First-principles data

When tricarbonyl(trimethylenemethane)ruthenium adsorbed on a full inhibitor layer of CF3COOH (bound by CF3COOH + OH* → C2O2F3* + H2O; 3.4 per nm²), less one molecule per cell, on a-SiO₂ slab with 4.1 surface OH per nm² (supercell area 1.45 nm², p_gas = 10 Pa) is calculated with transition-state theory on rev-vdW-DF2//r2SCAN+rVV10 (remark: not checked against measurements; one patch of a glass that a learned potential made; the slab has a lower form; with estimated vibrations), the log10 of the equilibrium fractional coverage of the molecular (non-dissociated) precursor state at 250 °C, ignoring its reactions is -9.3. When tetrakis(ethylmethylamido)hafnium adsorbed on a full inhibitor layer of acetylacetone (enol) (bound by Hacac + NH2* → C5H7O2* + NH3; 3.4 per nm²) on a-Si₃N₄ with an areal density of 4.3 per nm² for NH₂ and 4.3 per nm² for NH (supercell area 1.16 nm², p_gas = 10 Pa) is calculated with transition-state theory on ωB97M-V//r2SCAN+rVV10 (remark: not checked against measurements; one patch of a glass that a learned potential made; the slab has a lower form; with estimated vibrations), the log10 of the equilibrium fractional coverage of the molecular (non-dissociated) precursor state at 250 °C, ignoring its reactions is -8.9. We ran transition-state theory on optB88-vdW//r2SCAN+rVV10 on GeCl4 adsorbed on bare Ge(100), with buckled dimers (p(2×2)) (1.28 nm² cell, gas at 10 Pa) (remark: not checked against measurements) and found that its log10 of the equilibrium fractional coverage of the molecular (non-dissociated) precursor state at 250 °C, ignoring its reactions is -7.2. When RuO4 adsorbed on a full inhibitor layer of 1,2,4-triazole (bound by triazole → C2H2N3* + ½ H2; 5.6 per nm²) on bare TiN(100) surface (supercell area 1.78 nm², p_gas = 10 Pa) is calculated with transition-state theory on rev-vdW-DF2//r2SCAN+rVV10 (remark: not checked against measurements; with estimated vibrations), the log10 of the equilibrium fractional coverage of the molecular (non-dissociated) precursor state at 250 °C, ignoring its reactions is -8.4. When bis(cyclopentadienyl)ruthenium adsorbed on a full inhibitor layer of butylphosphonic acid (bound by BuPO3H2 → PC4H10O3* + ½ H2; 5.7 per nm²), less one molecule per cell, on bare Ru(0001) surface (supercell area 1.57 nm², p_gas = 10 Pa) is calculated with transition-state theory on rev-vdW-DF2//r2SCAN+rVV10 (remark: not checked against measurements; the reference layer relaxed to a lower form; with estimated vibrations), the log10 of the equilibrium fractional coverage of the molecular (non-dissociated) precursor state at 250 °C, ignoring its reactions is -9.0. When WF6 adsorbed on bare Mo(110) surface (supercell area 1.12 nm², p_gas = 10 Pa) is calculated with transition-state theory on r2SCAN+rVV10 (remark: the adsorbed molecule has a nearly broken bond), the log10 of the equilibrium fractional coverage of the molecular (non-dissociated) precursor state at 250 °C, ignoring its reactions is 0.0. We ran transition-state theory on optB88-vdW//r2SCAN+rVV10 on aniline adsorbed on a-TiO₂ slab with 4.1 surface OH per nm² (supercell area 1.46 nm², p_gas = 10 Pa) (remark: not checked against measurements; one patch of a glass that a learned potential made) and found that its log10 of the equilibrium fractional coverage of the molecular (non-dissociated) precursor state at 250 °C, ignoring its reactions is -1.7. We ran transition-state theory on rev-vdW-DF2//r2SCAN+rVV10 on tetrakis(dimethylamido)hafnium adsorbed on a full inhibitor layer of CF3COOH (bound by CF3COOH → C2OF3* + O* + ½ H2; 3.4 per nm²), less one molecule per cell, on bare W(110) (1.48 nm² cell, gas at 10 Pa) (remark: not checked against measurements; the adsorbed precursor is ionized, so this holds only at about one per cell; with estimated vibrations) and found that its log10 of the equilibrium fractional coverage of the molecular (non-dissociated) precursor state at 250 °C, ignoring its reactions is -3.9. When Mo(CO)6 adsorbed on a full inhibitor layer of butanoic acid (bound by nPrCOOH + OH* → C4H7O2* + H2O; 4.5 per nm²), less one molecule per cell, on a-Al₂O₃ slab with 7.2 surface OH per nm² (supercell area 1.11 nm², p_gas = 10 Pa) is calculated with transition-state theory on ωB97M-V//r2SCAN+rVV10 (remark: not checked against measurements; one patch of a glass that a learned potential made; the reference layer relaxed to a lower form; the slab has a lower form; with estimated vibrations), the log10 of the equilibrium fractional coverage of the molecular (non-dissociated) precursor state at 250 °C, ignoring its reactions is -4.0. We ran transition-state theory on r2SCAN+rVV10 on AsH3 adsorbed on hydrogen-terminated silicon (110) surface with one H atom on each topmost Si (supercell area 1.25 nm², p_gas = 10 Pa) (remark: not checked against measurements) and found that its log10 of the equilibrium fractional coverage of the molecular (non-dissociated) precursor state at 250 °C, ignoring its reactions is -9.1. We ran transition-state theory on optB88-vdW//r2SCAN+rVV10 on isopropoxodimethylaluminium adsorbed on a full inhibitor layer of acetylacetone (enol) (bound by Hacac → C5H7O2* + ½ H2; 2.7 per nm²) on bare Cu(111) surface (supercell area 1.48 nm², p_gas = 10 Pa) (remark: not checked against measurements; the inhibitors move aside, over an unknown barrier; with estimated vibrations) and found that its log10 of the equilibrium fractional coverage of the molecular (non-dissociated) precursor state at 250 °C, ignoring its reactions is -0.3. When bis(2,4-dimethylpentadienyl)ruthenium adsorbed on hydroxylated (-111) surface of monoclinic ZrO₂, with 4.5 bridging OH groups per nm² (supercell area 1.33 nm², p_gas = 10 Pa) is calculated with transition-state theory on ωB97M-V//r2SCAN+rVV10 (remark: not checked against measurements), the log10 of the equilibrium fractional coverage of the molecular (non-dissociated) precursor state at 250 °C, ignoring its reactions is -2.8.